| Crystal | Space group | System | Method | Remark | ∫(ρ↑ − ρ↓) dV over the atom's Voronoi cell [electrons] | net s-electron spin within the atom's projector augmented-wave sphere [electrons] | Np↑ − Np↓ in the atom's PAW sphere [electrons] | Atomic d spin population ρd (PAW sphere) [electrons] |
|---|---|---|---|---|---|---|---|---|
| diamond cubic Si | Fd-3m | Mn on Si's site, charge +1, spin 1, about Td symmetry, nucleus: Si with 4 Si at 2.36 Å, 5.95 Å from the atom with the most spin, mean of 12 alike | HSE06 | may be spin-contaminated | -0.025 | -0.001 | -0.011 | -0.001 |